Task: estimate the CHGNet 0.3.0 (machine-learned potential) result for La2TaAsO8 in Cm (-1% biaxial strain in the (001) plane).
Answer: atomic volume 13.1 Å^3/atom

Task: estimate the rev-vdW-DF2 result for BP in P-6m2.
Answer: G_H 46.66 GPa, modulus of elasticity (Hill average) 114.8 GPa, C11 404.0 GPa, C12 111.4 GPa and C13 -0.96 GPa
Experimentally, BP (F-43m) has a shear modulus of 136 GPa and a Young's modulus of 324 GPa.